Computed values

[DFT-PBEsol] Mg2SrS3 in P-3m1, No. 164: E_form = -1.67 eV per atom
[PBEsol+D3(BJ)] LaAuS2O in P21 (remark: doubtful: it includes the strain energy of another functional's geometry): E_form = -1.35 eV per atom
[TM] Ta4ZrRh in P4/mmm, No. 123: E_form = -0.09 eV per atom
[DFT (LDA)] YAu2Al in Fm-3m, No. 225: E_form = -0.80 eV per atom